DFT results

formula & space group & case & method & remark & result \\
\hline
α-GaN & - & Ca–Mn complex (Ca_Ga–Mn_Ga), net magnetization 2 μB (q = +1), 3 μB (q = 0) & HSE & - & donor level (0/+) above E_v 0.85 eV; donor ionization energy (0/+) 2.36 eV \\
hafnium zirconium oxide HfZrO4 & P-1 & Ti at an interstitial site, atomically ordered alloy & HSE & a lower state may be missing; less sure for a partly filled d or f shell; a charge may not be stable; the host's gap may be too narrow; this method missed its lab check & acceptor ionization energy (-/0) 4.87 eV; acceptor level (-/0) below E_c 0.57 eV \\
monoclinic HfO2 & P2_1/c & vacancy–H complex (V_O–H_i), O site, CN = 4 (Hf), d_avg = 2.20 Å, M = 0 μB (q = -1), 1 μB (q = -2) & HSE & - & double acceptor level (2-/-) above E_v 5.45 eV; double acceptor level (2-/-) below E_c 0.27 eV \\
alpha-Al2O3 & - & Te atom occupying an O lattice site, net magnetization 0 μB (q = +2), 1 μB (q = +1) & r²SCAN & this method missed its lab check & double donor level (+/2+) above E_v 2.68 eV; double donor level (+/2+) below E_c 4.47 eV \\
diamond cubic Si & Fd-3m & Ge on Si's site next to Se on Si's site, net spin 0 μB at charge +2 and 1 μB at charge +1 & r²SCAN & this method missed its lab check & double donor level (+/2+) above E_v 0.24 eV; double donor level (+/2+) below E_c 0.54 eV \\
4H-SiC & - & Cl atom occupying a C lattice site neighboring a vanadium atom occupying a Si lattice site, on h-site C and h-site Si, spin moment 2 μB for charge 0 and 3 μB for charge -1, metastable state at charge 0 & HISS & the spin is unsure; depends on the cell's size; this method missed its lab check & acceptor ionization energy (-/0) 3.19 eV; acceptor level (-/0) below E_c 0.49 eV \\
zinc blende GaP & F-43m & Tc atom occupying a Ga lattice site, ground-state configuration in each charge state & DD-r2SCAN & not checked against measurements & donor level (0/+) above E_v 0.29 eV; pressure coefficient of the (+1/0) charge transition level with respect to the valence band edge -15 meV/GPa; d[E_C − ε(+1/0)]/dP -3 meV/GPa \\
InAlP2 & P-4m2 & Nb on In's site & r2SCAN with HSE06 band edges & less sure for a partly filled d or f shell & donor level (0/+) above E_v 0.95 eV; donor ionization energy (0/+) 1.32 eV \\